First-principles data

* monoclinic Ca2AlMoO6 in P21/c, #14: r²SCAN+U spontaneous magnetization 0.11 T